Simulation summary

formula; space group; theory; result
rhombohedral TbDy₃Al₈; R3m; DFT-r2SCAN; "crystal density 5.95 g/cc; signed distance to the hull of all other phases (positive above) 1 meV per atom; total density of states (TDOS) at EF 0.67 per eV per atom"
triclinic Ca₈Nb₇O₁₉(AsO₇)(O₂)₃; P1; DFT-r2SCAN; "crystal density 3.88 g/cc; signed distance to the hull of all other phases (positive above) 88 meV per atom; cohesive energy Ec 5.98 eV atom⁻¹"
trigonal MnGe₂I₆; P-31m; r²SCAN+U+rVV10; "crystal density 5.06 g/cc; signed distance to the hull of all other phases (positive above) 1 meV per atom"
rhombohedral Cu₈Al₇RhO₁₆; R-3m; B3LYP; "crystal density 5.25 g/cc; signed distance to the hull of all other phases (positive above) 4 meV per atom"